Computed values

At the ωB97X-D3(BJ) level, the gas-phase protolysis TaCp(CO)4 + HI → TaI(CO)4 + CpH shows a Ta-I distance (new bond in the first product) of 2.63 Å, a Ta-I Mayer bond order (new bond in the first product) of 1.16, a Hirshfeld charge on the Ta in the first product of 0.25 e, a H-C distance (new bond in the second product) of 1.11 Å and a H-C Mayer bond order (new bond in the second product) of 0.92. According to ωB97X-D3(BJ), the transition state for the gas-phase ligand-exchange reaction TaH₂I₃ + SiH₄ → TaH₃I₂ + SiH₃I (singlet path) has a Ta-I distance (breaking bond) of 2.83 Å, a Ta-I Mayer bond order (breaking bond) of 0.63, a Si-H distance (breaking bond) of 1.68 Å, a Si-H Mayer bond order (breaking bond) of 0.44, a Ta-H distance (forming bond) of 1.85 Å and a Ta-H Mayer bond order (forming bond) of 0.44. At the ωB97X-D3(BJ) level, the gas-phase proton-transfer reaction Ta(CH₃O)I₄ + CH₃OH → Ta(CH₃O)₂I₃ + HI shows a Ta-I distance (reacting bond in the first reactant) of 2.64 Å, a Ta-I Mayer bond order (reacting bond in the first reactant) of 1.15, a Hirshfeld charge on the Ta in the first reactant of 0.44 e, a H-O distance (reacting bond in the second reactant) of 0.96 Å and a H-O Mayer bond order (reacting bond in the second reactant) of 0.98. At the ωB97X-D3(BJ) level, the transition state for the gas-phase ligand-exchange reaction TaH₂I₃ + AlH₃ → TaH₃I₂ + AlH₂I (singlet path) shows a Ta-I distance (breaking bond) of 2.68 Å, a Ta-I Mayer bond order (breaking bond) of 1.03, a Al-H distance (breaking bond) of 1.72 Å, a Al-H Mayer bond order (breaking bond) of 0.39, a Ta-H distance (forming bond) of 1.87 Å and a Ta-H Mayer bond order (forming bond) of 0.51.